Simulation summary

## W2MoSi4Ge2(001) surface [No. 5], film thickness 13.4 Å
DFT-PBEsol results
remark: doubtful: it includes the strain energy of another functional's geometry
specific surface energy: 1.76 J/m²

## ordered Hg0.5Zn0.5S(11-20) surface [No. 156], film thickness 3.9 Å
AM05 results
remark: doubtful: it includes the strain energy of another functional's geometry
specific surface energy: 0.23 J/m²

## InGaS3(010) surface [No. 8], film thickness 5.7 Å
DFT-PBE results
specific surface energy: 0.13 J/m²

## α-HGaO2 [Pnma], (010) surface, 4.5 Å film
DFT-PBEsol results
specific surface energy: 1.26 J/m²

## BiCuSeO(100) surface [No. 129], film thickness 3.9 Å
SevenNet-0 (machine-learned potential) results
specific surface energy: 0.31 J/m²

## GaAlN2 [R3m], (11-20) surface, 6.3 Å film
PET-MAD-S 1.6 (machine-learned potential) results
specific surface energy: 2.22 J/m²

## GaAlTeO6 [P-421m], (100) surface, 6.9 Å film
DFT-PBE results
specific surface energy: 1.10 J/m²

## B19 MoPt(001) surface, film thickness 9.8 Å
DFT-PBEsol results
specific surface energy: 2.55 J/m²

## ZrTi2N3(10-10) surface [No. 164], film thickness 8.0 Å
PET-OMAD-S (machine-learned potential) results
specific surface energy: 2.96 J/m²

## IrPtSi2 [Pmn21], (100) surface, 7.1 Å film
DFT-PBE results
remark: doubtful: it includes the strain energy of another functional's geometry
specific surface energy: 1.92 J/m²

## ordered Sn0.5Si0.5C(11-20) surface [No. 156], film thickness 5.0 Å
DFT-PBEsol results
remark: doubtful: it includes the strain energy of another functional's geometry
specific surface energy: 1.98 J/m²

## Ge2N2O(010) surface [No. 36], film thickness 5.8 Å
PBE+D3 results
remark: doubtful: it includes the strain energy of another functional's geometry
specific surface energy: 1.59 J/m²

## WGeSi(110) surface [No. 107], film thickness 4.6 Å
DFT-PBE results
specific surface energy: 1.87 J/m²

## ordered W0.5Mo0.5Si2(100) surface [No. 12], film thickness 7.9 Å
DFT-PBEsol results
remark: doubtful: it includes the strain energy of another functional's geometry
specific surface energy: 2.64 J/m²

## SrIn2SbP(11-20) surface [No. 186], film thickness 6.6 Å
DFT-PBE results
specific surface energy: 0.58 J/m²

## TiNbN2 [P3m1], (11-20) surface, 6.4 Å film
DFT-PBEsol results
remark: doubtful: it includes the strain energy of another functional's geometry
specific surface energy: 1.63 J/m²

## TiNb4AlC2(11-20) surface [No. 187], film thickness 6.1 Å
PET-OMAD-S (machine-learned potential) results
specific surface energy: 2.65 J/m²

## ordered Ta0.5Nb0.5C(11-20) surface [No. 166], film thickness 9.4 Å
DFT (LDA) results
specific surface energy: 3.68 J/m²

## Rh2CdPb3 [Fmm2], (110) surface, 7.5 Å film
MACE-MPA-0 (machine-learned potential) results
specific surface energy: 0.66 J/m²

## zinc-blende BP(110) surface, film thickness 9.6 Å
DFT (LDA) results
specific surface energy: 2.41 J/m²

## rock-salt ScBi [Fm-3m], (110) surface, 8.4 Å film
revPBE results
remark: doubtful: it includes the strain energy of another functional's geometry
specific surface energy: 0.77 J/m²

## GeSiN2O(010) surface [No. 8], film thickness 6.0 Å
PET-OMat-S (machine-learned potential) results
specific surface energy: 1.79 J/m²

## C2Si(11-20) surface [No. 156], film thickness 7.3 Å
non-SCC DFTB (tight binding) results
specific surface energy: 2.11 J/m²

## LiRh2As(110) surface [No. 225], film thickness 4.1 Å
BLYP results
specific surface energy: 0.70 J/m²